Crystal, Symmetry, Theory, Formation energy [eV per atom]
Ta-Ni-Al compound TaNi9Al2, P4/mmm, DFT (r2SCAN), -0.42
EuZnSi, P63/mmc, DFT (r2SCAN), -0.58
Mg-Au-Zn compound Mg2AuZn3, R-3m, DFT (r2SCAN), -0.30
cesium holmium mercury telluride (CsHoHgTe3), Cmcm, r²SCAN+rVV10, -1.18
NaOs2F11, I4/mcm, DFT (r2SCAN), -2.15
potassium manganese neptunium telluride (K4MnNp3Te8), R-3m, r²SCAN+rVV10, -1.25
Ti-Au-Al compound TiAuAl, P6_3/mmc, DFT (r2SCAN), -0.56
CsKCd2BiSb, P3m1, r²SCAN+rVV10, -0.45